DFT results

monoclinic Sr$_3$Pt$_4$Zn$_4$ (space group C2/m) / BEEF-vdW / density of states within about 0.4 eV of the Fermi level: 0.344 states/eV per atom
orthorhombic Cd$_2$ZnSe$_3$(110) slab (space group Cmc2$_1$), 12.3 Å film / HSE06 / electron affinity: 4.00 eV
orthorhombic Fe$_2$CoNi$_3$(010) slab (space group Cmmm), 15.7 Å film / r²SCAN+rVV10 / surface energy: 2.90 J/m2
hexagonal Mo$_3$Ru$_5$(11$\bar{2}$0) slab (space group P$\bar{6}$m2), 6.8 Å film / r²SCAN+D3(BJ) / theoretical band gap: 0.00 eV